Computed values

Formula; Space group; Case; Functional; Result
Al₂Co; Fm3̄m; -; PBEsol+DMFT; "largest lasting moment of a d shell in the paramagnet 0.130 μB; largest instantaneous moment of a d shell 1.305 μB; mass enhancement of the quasiparticles 1.256"
RhGa; P213; -2% biaxial strain in the (001) plane; PBEsol+DMFT; "largest lasting moment of a d shell in the paramagnet 0.024 μB; largest instantaneous moment of a d shell 1.174 μB; mass enhancement of the quasiparticles 1.100"
B₆CrNb₂; P6/mmm; -; PBEsol+DMFT; "largest lasting moment of a d shell in the paramagnet 1.150 μB; largest instantaneous moment of a d shell 2.224 μB; mass enhancement of the quasiparticles 2.284"
vanadium digermanide (VGe₂); P6₂22; +2.4% (112̄0) biaxial strain; PBEsol+DMFT; "largest lasting moment of a d shell in the paramagnet 0.374 μB; largest instantaneous moment of a d shell 1.942 μB; mass enhancement of the quasiparticles 1.348"
Pd2BiTe; P-6m2; -; PBEsol+DMFT; "largest lasting moment of a d shell in the paramagnet 0.021 μB; largest instantaneous moment of a d shell 0.706 μB; mass enhancement of the quasiparticles 1.022"
chromium disulfide (CrS₂); Fmm2; -; PBEsol+DMFT; "largest lasting moment of a d shell in the paramagnet 0.000 μB; largest instantaneous moment of a d shell 1.919 μB"
Co7Cu; Fm-3m; -; PBEsol+DMFT; "largest lasting moment of a d shell in the paramagnet 0.797 μB; largest instantaneous moment of a d shell 1.604 μB; mass enhancement of the quasiparticles 2.353"
Pd2Te; P63/mmc; -; PBEsol+DMFT; "largest lasting moment of a d shell in the paramagnet 0.030 μB; largest instantaneous moment of a d shell 0.709 μB; mass enhancement of the quasiparticles 1.042"
TiNi4Au; F-43m; at 10 GPa; PBEsol+DMFT; "largest lasting moment of a d shell in the paramagnet 0.102 μB; largest instantaneous moment of a d shell 1.622 μB; mass enhancement of the quasiparticles 1.534"
Al₄Co₃Cu; P2/m; +2.4% axial strain in the [001] direction; PBEsol+DMFT; "largest lasting moment of a d shell in the paramagnet 0.208 μB; largest instantaneous moment of a d shell 1.356 μB; mass enhancement of the quasiparticles 1.382"
Ca₂CrNbO₆; C2/m; -; PBEsol+DMFT; "largest lasting moment of a d shell in the paramagnet 2.890 μB; largest instantaneous moment of a d shell 3.042 μB"
Hf3Mn2Ag; P4/mmm; -; PBEsol+DMFT; "largest lasting moment of a d shell in the paramagnet 0.320 μB; largest instantaneous moment of a d shell 1.811 μB; mass enhancement of the quasiparticles 1.264"
LuCo2As2; I4/mmm; -; PBEsol+DMFT; "largest lasting moment of a d shell in the paramagnet 0.393 μB; largest instantaneous moment of a d shell 1.385 μB; mass enhancement of the quasiparticles 1.703"
MoPt2-type Ni₂V; -; under +4.5% shear between [010] and [100]; PBEsol+DMFT; "largest lasting moment of a d shell in the paramagnet 0.223 μB; largest instantaneous moment of a d shell 1.900 μB; mass enhancement of the quasiparticles 1.399"
BaCoO₆Ta; P312; lattice fixed to that of BaTaRhO₆; PBEsol+DMFT; "largest lasting moment of a d shell in the paramagnet 1.960 μB; largest instantaneous moment of a d shell 2.325 μB"
IrNi5; C2/m; +0.8% uniaxial strain along [001]; PBEsol+DMFT; "largest lasting moment of a d shell in the paramagnet 0.265 μB; largest instantaneous moment of a d shell 1.057 μB; mass enhancement of the quasiparticles 1.683"
Ti3CrN4; R-3m; -; PBEsol+DMFT; "largest lasting moment of a d shell in the paramagnet 1.826 μB; largest instantaneous moment of a d shell 2.394 μB"
Co₄Ir₂MoNb; Amm2; -; PBEsol+DMFT; "largest lasting moment of a d shell in the paramagnet 0.351 μB; largest instantaneous moment of a d shell 1.774 μB; mass enhancement of the quasiparticles 1.532"
BaCo₂F₆; P3̄1m; -; PBEsol+DMFT; "largest lasting moment of a d shell in the paramagnet 2.929 μB; largest instantaneous moment of a d shell 2.941 μB"
As₂La₂Ni₂SiSn; P4mm; -0.5% (001) biaxial strain; PBEsol+DMFT; "largest lasting moment of a d shell in the paramagnet 0.072 μB; largest instantaneous moment of a d shell 0.976 μB; mass enhancement of the quasiparticles 1.154"
CsMoO₆Se; P312; -; PBEsol+DMFT; "largest lasting moment of a d shell in the paramagnet 0.218 μB; largest instantaneous moment of a d shell 1.584 μB; mass enhancement of the quasiparticles 1.245"
manganese aluminum boride MAB phase; Cmmm; +2.4% (100) biaxial strain; PBEsol+DMFT; "largest lasting moment of a d shell in the paramagnet 0.564 μB; largest instantaneous moment of a d shell 1.913 μB; mass enhancement of the quasiparticles 1.718"
Tl-2212 (Ba₂CaCu₂O₈Tl₂); -; -; PBEsol+DMFT; "largest lasting moment of a d shell in the paramagnet 0.128 μB; largest instantaneous moment of a d shell 0.725 μB; mass enhancement of the quasiparticles 1.425"
Ni₃SnY₃; Cmcm; -; PBEsol+DMFT; "largest lasting moment of a d shell in the paramagnet 0.055 μB; largest instantaneous moment of a d shell 1.013 μB; mass enhancement of the quasiparticles 1.155"